compound, symmetry, theory, result
nitronium tetranitratoaurate, No. 14, r2SCAN+rVV10 shifted to the HSE06 gap, long-wavelength refractive index 1.83; high-frequency dielectric constant 3.36; refractive index at 589 nm 1.89; zero-frequency electronic birefringence Δn(0) 0.106; birefringence value (Δn) at λ = 589 nm 0.137; Abbe number 17
K2Na3TlBr6, C2/m, r2SCAN+rVV10 shifted to the HSE06 gap, long-wavelength refractive index 1.77; high-frequency dielectric constant 3.14; refractive index at 589 nm 1.81; zero-frequency electronic birefringence Δn(0) 0.025; birefringence value (Δn) at λ = 589 nm 0.029; Abbe number 26
FrNaCl₂ (francium sodium chloride), No. 129, r2SCAN+rVV10 shifted to the HSE06 gap, long-wavelength refractive index 1.61; high-frequency dielectric constant 2.60; refractive index at 589 nm 1.63; zero-frequency electronic birefringence Δn(0) 0.006; birefringence value (Δn) at λ = 589 nm 0.006; Abbe number 48
Cu2S, P43212, r2SCAN shifted to the HSE06 gap, long-wavelength refractive index 3.18; high-frequency dielectric constant 10.1; refractive index at 589 nm 3.81; zero-frequency electronic birefringence Δn(0) 0.063; birefringence value (Δn) at λ = 589 nm 0.008; direct absorption onset at α = 1 μm⁻¹ 1.92 eV
Bi₂O₃(SeO₄), No. 1, r2SCAN shifted to the HSE06 gap, long-wavelength refractive index 2.33; high-frequency dielectric constant 5.45; refractive index at 589 nm 2.76; zero-frequency electronic birefringence Δn(0) 0.273; birefringence value (Δn) at λ = 589 nm 0.659; direct absorption onset at α = 1 μm⁻¹ 1.84 eV
Cs₂AmCl₆ (cesium americium chloride), No. 139, r2SCAN+rVV10 shifted to the HSE06 gap, long-wavelength refractive index 1.87; high-frequency dielectric constant 3.49; refractive index at 589 nm 1.61; zero-frequency electronic birefringence Δn(0) 0.007; birefringence value (Δn) at λ = 589 nm 0.169; direct absorption onset at α = 1 μm⁻¹ 1.86 eV
K3SbBr2F6, C2/m, r2SCAN shifted to the HSE06 gap, long-wavelength refractive index 1.47; high-frequency dielectric constant 2.16; refractive index at 589 nm 1.49; zero-frequency electronic birefringence Δn(0) 0.016; birefringence value (Δn) at λ = 589 nm 0.017; Abbe number 40
La(CN₂)Cl, No. 11, r2SCAN shifted to the HSE06 gap, long-wavelength refractive index 2.06; high-frequency dielectric constant 4.24; refractive index at 589 nm 2.11; zero-frequency electronic birefringence Δn(0) 0.427; birefringence value (Δn) at λ = 589 nm 0.472; Abbe number 29
KAuZrTe₃ (potassium gold zirconium telluride), No. 11, r2SCAN shifted to the HSE06 gap with spin–orbit coupling, long-wavelength refractive index 3.34; high-frequency dielectric constant 11.2; refractive index at 589 nm 3.57; zero-frequency electronic birefringence Δn(0) 0.680; birefringence value (Δn) at λ = 589 nm 0.680; direct absorption onset at α = 1 μm⁻¹ 0.65 eV
C₁₀H₆CoN₆NaO₈, No. 2, r2SCAN+rVV10 shifted to the HSE06 gap, long-wavelength refractive index 1.87; high-frequency dielectric constant 3.49; refractive index at 589 nm 1.94; zero-frequency electronic birefringence Δn(0) 0.350; birefringence value (Δn) at λ = 589 nm 0.364; Abbe number 16
BaLaCuCmO₅, No. 65, r2SCAN shifted to the HSE06 gap, long-wavelength refractive index 2.10; high-frequency dielectric constant 4.40; refractive index at 589 nm 2.15; zero-frequency electronic birefringence Δn(0) 0.043; birefringence value (Δn) at λ = 589 nm 0.063; Abbe number 28
BeICl, No. 12, r2SCAN+rVV10 shifted to the HSE06 gap, long-wavelength refractive index 1.83; high-frequency dielectric constant 3.36; refractive index at 589 nm 1.87; zero-frequency electronic birefringence Δn(0) 0.130; birefringence value (Δn) at λ = 589 nm 0.145; Abbe number 35
KTlAg2Cl6, R3, r2SCAN+rVV10 shifted to the HSE06 gap, long-wavelength refractive index 1.96; high-frequency dielectric constant 3.85; refractive index at 589 nm 2.15; zero-frequency electronic birefringence Δn(0) 0.009; birefringence value (Δn) at λ = 589 nm 0.012; direct absorption onset at α = 1 μm⁻¹ 2.14 eV
RbCr2PaO8, C2/m, r2SCAN shifted to the HSE06 gap, long-wavelength refractive index 1.96; high-frequency dielectric constant 3.82; refractive index at 589 nm 2.16; zero-frequency electronic birefringence Δn(0) 0.072; birefringence value (Δn) at λ = 589 nm 0.161; direct absorption onset at α = 1 μm⁻¹ 2.35 eV
TaAu₃Po₄, No. 215, r2SCAN+rVV10 shifted to the HSE06 gap, long-wavelength refractive index 3.54; high-frequency dielectric constant 12.6; refractive index at 589 nm 4.64; direct absorption onset at α = 1 μm⁻¹ 1.22 eV; theoretical absorption onset energy minus bandgap 0.22 eV; direct absorption onset at α = 10 μm⁻¹ 1.73 eV
Nd3SbO7, Cmcm, r2SCAN shifted to the HSE06 gap, long-wavelength refractive index 1.96; high-frequency dielectric constant 3.86; refractive index at 589 nm 2.00; zero-frequency electronic birefringence Δn(0) 0.008; birefringence value (Δn) at λ = 589 nm 0.009; Abbe number 40
KMgPuCl₆ (potassium magnesium plutonium chloride), No. 163, r2SCAN+rVV10 shifted to the HSE06 gap, long-wavelength refractive index 1.62; high-frequency dielectric constant 2.62; refractive index at 589 nm 1.64; zero-frequency electronic birefringence Δn(0) 0.033; birefringence value (Δn) at λ = 589 nm 0.035; Abbe number 55
KLaTe2, R-3m, r2SCAN+rVV10 shifted to the HSE06 gap, long-wavelength refractive index 2.43; high-frequency dielectric constant 5.91; refractive index at 589 nm 2.71; zero-frequency electronic birefringence Δn(0) 0.156; birefringence value (Δn) at λ = 589 nm 0.253; direct absorption onset at α = 1 μm⁻¹ 2.81 eV
strontium hafnate, No. 127, r2SCAN shifted to the HSE06 gap, long-wavelength refractive index 1.95; high-frequency dielectric constant 3.82; refractive index at 589 nm 1.99; zero-frequency electronic birefringence Δn(0) 0.010; birefringence value (Δn) at λ = 589 nm 0.010; Abbe number 44
lead oxalate, No. 2, r2SCAN+rVV10 shifted to the HSE06 gap, long-wavelength refractive index 1.89; high-frequency dielectric constant 3.58; refractive index at 589 nm 1.93; zero-frequency electronic birefringence Δn(0) 0.197; birefringence value (Δn) at λ = 589 nm 0.212; Abbe number 31
HoTeI, Pmmn, r2SCAN+rVV10 shifted to the HSE06 gap, long-wavelength refractive index 2.49; high-frequency dielectric constant 6.20; refractive index at 589 nm 2.76; zero-frequency electronic birefringence Δn(0) 0.233; birefringence value (Δn) at λ = 589 nm 0.414; direct absorption onset at α = 1 μm⁻¹ 2.80 eV
CsAuTe (cesium gold telluride), No. 51, r2SCAN+rVV10 shifted to the HSE06 gap, long-wavelength refractive index 2.45; high-frequency dielectric constant 5.99; refractive index at 589 nm 2.80; zero-frequency electronic birefringence Δn(0) 0.584; birefringence value (Δn) at λ = 589 nm 1.066; direct absorption onset at α = 1 μm⁻¹ 2.29 eV
EuIBr, No. 62, r2SCAN+rVV10 shifted to the HSE06 gap, long-wavelength refractive index 2.02; high-frequency dielectric constant 4.09; refractive index at 589 nm 2.08; zero-frequency electronic birefringence Δn(0) 0.015; birefringence value (Δn) at λ = 589 nm 0.019; Abbe number 25
GaAlSb2, P-4m2, r2SCAN+rVV10 shifted to the HSE06 gap, long-wavelength refractive index 3.40; high-frequency dielectric constant 11.5; refractive index at 589 nm 4.21; zero-frequency electronic birefringence Δn(0) 0.003; birefringence value (Δn) at λ = 589 nm 0.034; direct absorption onset at α = 1 μm⁻¹ 1.32 eV